Q: What does r2SCAN+rVV10 give for C10H9ClN2O4 (P21)?
A: The principal component of the electric field gradient at the chlorine site is 34.5 ×10²¹ V/m², the EFG asymmetry parameter η at the Cl site is 0.01, the magnitude of e²qQ/h at the Cl site is 68.1 MHz and the highest pure quadrupole resonance frequency of chlorine is 34.1 MHz.

Q: What does r2SCAN+rVV10 give for Na2TlHoBr6 (R3, no. 146)?
A: The valence-band separation Ev1 − Ev2 is 0.59 eV.

Q: What does DFT-r2SCAN give for In7Sn3Bi2 (P2/m, no. 10)?
A: The closest In–In contact distance is 3.00 Å, the nearest-neighbour In–Sn distance is 3.08 Å, the nearest-neighbour In–Bi distance is 3.12 Å and the closest Sn–Sn contact distance is 3.24 Å.

Q: What does DFT-r2SCAN give for Ir5Ga (Cmmm, no. 65)?
A: The closest Ir–Ir contact distance is 2.66 Å and the nearest-neighbour Ir–Ga distance is 2.71 Å.

Q: What does DFT-r2SCAN give for Tl2FePuO8 (P-1, no. 2)?
A: The on-site magnetic moment m_Fe is 3.06 μ_B and the on-site magnetic moment m_Pu is 1.87 μ_B.

Q: What does DFT-r2SCAN give for Pd7GeSb2 (I4/mmm) (remark: metallic, and in good metals electrons carry most of the heat)?
A: The K/μ is 3.04, the longitudinal sound velocity vL is 4.56 km/s, the transverse sound velocity is 2.18 km/s, the vm is 2.45 km/s, the Debye temp. is 282 K and the minimum lattice thermal conductivity is 0.74 W/(m K).

Q: What does DFT-HSE06 give for Rb3GdF6 (C2, no. 5)?
A: The theoretical Eg^dir is 7.90 eV.

Task: estimate the DFT-r2SCAN result for Ag2GeO4 (Fddd, no. 70).
Answer: number of electrons in occupied 2p states per O atom 5.0 and VBM-referenced center of mass of the occupied O 2p partial DOS -3.39 eV

Task: estimate the DFT-r2SCAN result for La2Ga2Ge (Cmcm, no. 63).
Answer: principal component of the electric field gradient at the germanium site -6.87 ×10²¹ V/m², EFG asymmetry parameter η at the Ge site 0.55, magnitude of e²qQ/h at the Ge site 32.5 MHz and highest pure quadrupole resonance frequency of germanium 5.29 MHz

Q: What does DFT-r2SCAN give for V5Mo5Cr2 (C2/m)?
A: The heat of formation is 0.0 eV atom⁻¹.

Q: What does r2SCAN+rVV10 give for C4H10SeSn (P21/c)?
A: The heat of formation is 0.0 eV atom⁻¹.

Task: estimate the r2SCAN+rVV10 result for Tl3PaU3Te8 (R-3m, no. 166).
Answer: Pa spin moment magnitude (with SOC) 1.00 μ_B and U spin moment magnitude (with SOC) 2.56 μ_B

Task: estimate the r2SCAN+rVV10 result for C12H11N3O4 (P21).
Answer: nearest-neighbour H–N distance 1.02 Å, nearest-neighbour C–H distance 1.08 Å, nearest-neighbour O–N distance 1.23 Å, nearest-neighbour C–O distance 1.26 Å, nearest-neighbour C–N distance 1.33 Å and closest C–C contact distance 1.37 Å

Task: estimate the DFT-r2SCAN result for Ti3PtAl2N (Fd-3m).
Answer: real part ε1 of the complex permittivity for 633 nm light -3.4 and imaginary permittivity ε″ at 633 nm 19

Task: estimate the DFT-r2SCAN result for Y3Mg3CuAuAl (P-6, no. 174).
Answer: magnitude of e²qQ/h at the Al site 4.39 MHz and highest pure quadrupole resonance frequency of aluminum 1.32 MHz

Task: estimate the r2SCAN+rVV10 result for Sn4Te3S (Pmn21, no. 31).
Answer: theoretical bandgap energy 0.2 eV

Q: What does DFT-r2SCAN give for AuTaS2 (P63/mmc, no. 194)?
A: The reflectance at 450 nm is 31 %, the reflectance at 550 nm is 43 %, the reflectance at 633 nm is 43 % and the reflectance at 650 nm is 43 %.

Q: What does DFT-r2SCAN give for YPdAl4 (Cmcm, no. 63)?
A: The average QTAIM atomic volume of Y is 16.2 Å³, the average QTAIM atomic volume of Pd is 32.1 Å³ and the average QTAIM atomic volume of Al is 15.3 Å³.

Task: estimate the DFT-r2SCAN result for CmVS3 (Pnma, no. 62).
Answer: electron effective mass mn* (density of states) 0.62 mₑ, CB effective density of states at 300 K 1.2e+19 cm⁻³, gap to the next-higher conduction band in the same spin channel 0.13 eV, energy of the opposite-spin conduction band minimum above the CBM 0.02 eV, effective mass of holes 2.2 mₑ and mdh* 2.5 mₑ

Q: What does DFT-r2SCAN give for the 99Ru Mössbauer resonance in Sr7Ru4O19 (C2/m, no. 12)?
A: The ⟨δ⟩ relative to Ru metal is 0.31 mm/s.

Task: estimate the DFT-r2SCAN result for TlBi3O4Br2 (Amm2).
Answer: hull distance 9 meV/atom, cohesive energy 3.52 eV atom⁻¹, density 8.21 g/cm^3 and ΔHf (incl. SOC) -1.077 eV atom⁻¹

Task: estimate the DFT-r2SCAN result for B11 ZrAg (P4/nmm).
Answer: bulk elastic modulus 100 GPa

Task: estimate the r2SCAN+rVV10 result for NaTlCuI3 (P21/m, no. 11).
Answer: number of electrons in occupied 6s states per Tl atom 2.0, VBM-referenced center of mass of the occupied Tl 6s partial DOS -4.57 eV, number of electrons in occupied 6p states per Tl atom 1.0, number of electrons in occupied 3d states per Cu atom 9.9, VBM-referenced center of mass of the occupied Cu 3d partial DOS -1.36 eV and number of electrons in occupied 5p states per I atom 5.4

Q: What does r2SCAN+U give for CaLaFeVO6 (P1)?
A: The average QTAIM atomic volume of Ca is 11.7 Å³, the average QTAIM atomic volume of La is 17.2 Å³, the average QTAIM atomic volume of Fe is 7.2 Å³, the average QTAIM atomic volume of V is 6.6 Å³ and the average QTAIM atomic volume of O is 12.1 Å³.